First-principles data

crystal, symmetry, method, remark, result
Mg₂CdTe₃, Cc, Boltzmann equation in r2SCAN+rVV10, -, "κ_L,max/κ_L,min at room temperature (r2SCAN, BTE) 1.11; smallest principal value of the lattice thermal conductivity tensor at room temperature from the Boltzmann transport equation with r²SCAN 4.32 W/mK; r2SCAN+vdW average phonon linewidth-to-frequency ratio at room temperature 1.2 %; directionally averaged lattice thermal conductivity κ_L at room temperature from the r2SCAN phonon BTE 4.50 W/mK"
Cu2MnGeS4, Pmn21, Boltzmann equation in r2SCAN, without scattering by spins, "κ_L,max/κ_L,min at room temperature (r2SCAN, BTE) 1.19; smallest principal value of the lattice thermal conductivity tensor at room temperature from the Boltzmann transport equation with r²SCAN 5.13 W/mK; avg. lattice thermal conductivity (LTC) at room temperature with the r2SCAN meta-GGA 5.7 W/mK"
NiSc7Br12, R-3, Boltzmann equation in r2SCAN, without scattering by spins, "κ_L,max/κ_L,min at room temperature (r2SCAN, BTE) 1.31; smallest principal value of the lattice thermal conductivity tensor at room temperature from the Boltzmann transport equation with r²SCAN 1.05 W/mK; avg. lattice thermal conductivity (LTC) at room temperature with the r2SCAN meta-GGA 1.15 W/mK"
Sc₃AuN, Imma, Boltzmann equation in r2SCAN, "without scattering by electrons; metallic, and in good metals electrons carry most of the heat; the lattice part leaves out scattering by electrons, so may be too high", "κ_L,max/κ_L,min at room temperature (r2SCAN, BTE) 1.10; smallest principal value of the lattice thermal conductivity tensor at room temperature from the Boltzmann transport equation with r²SCAN 4.78 W/mK; directionally averaged lattice thermal conductivity κ_L at room temperature from the r2SCAN phonon BTE 5.08 W/mK; direction-averaged κ_L (r2SCAN, 300 K, 20 nm grains) 2.81 W/mK"
luzonite-type In₀.₂₅Ga₀.₇₅As, -, Boltzmann equation in r2SCAN+rVV10, -, "κ_L,max/κ_L,min at room temperature (r2SCAN, BTE) 1.00; smallest principal value of the lattice thermal conductivity tensor at room temperature from the Boltzmann transport equation with r²SCAN 24.37 W/mK; r2SCAN+vdW average phonon linewidth-to-frequency ratio at room temperature 0.7 %; directionally averaged lattice thermal conductivity κ_L at room temperature from the r2SCAN phonon BTE 24.37 W/mK"
ordered Hg₀.₅Zn₀.₅SiAs₂, I-4, Boltzmann equation in r2SCAN+rVV10, -, "κ_L,max/κ_L,min at room temperature (r2SCAN, BTE) 1.27; smallest principal value of the lattice thermal conductivity tensor at room temperature from the Boltzmann transport equation with r²SCAN 4.02 W/mK; r2SCAN+vdW average phonon linewidth-to-frequency ratio at room temperature 1.1 %; directionally averaged lattice thermal conductivity κ_L at room temperature from the r2SCAN phonon BTE 4.74 W/mK"
MnAsO₄, P2₁/c, Boltzmann equation in r2SCAN, without scattering by spins, "κ_L,max/κ_L,min at room temperature (r2SCAN, BTE) 2.01; κ_lat along the lowest-conductivity axis (T = 300 K, r²SCAN) 2.46 W/mK; directionally averaged lattice thermal conductivity κ_L at room temperature from the r2SCAN phonon BTE 3.80 W/mK"
Gd₃InO₆, R-3, Boltzmann equation in r2SCAN+rVV10, without scattering by spins, "κ_L,max/κ_L,min at room temperature (r2SCAN, BTE) 1.17; smallest principal value of the lattice thermal conductivity tensor at room temperature from the Boltzmann transport equation with r²SCAN 10.20 W/mK; isotropically averaged lattice contribution to the thermal conductivity at room temperature (vdW-corrected r2SCAN) 11.36 W/mK"